First-principles data

At the BEEF-vdW level, As2 S1 Te2 in R-3m shows a bulk modulus B of 26 GPa.
At the PBEsol level, Ag2 Mg1 Se4 Zr1 in I-42m shows a bulk modulus B of 53 GPa.
According to EAM (force field), Al2 Cu1 Pt3 in P3m1 (remark: doubtful: it relaxed to a cell whose proportions differ from the given one's by over 8%) has a bulk modulus B of 168 GPa.
At the SevenNet-l3i5 (machine-learned potential) level, S2 Sc3 in R-3m shows a bulk modulus B of 95 GPa.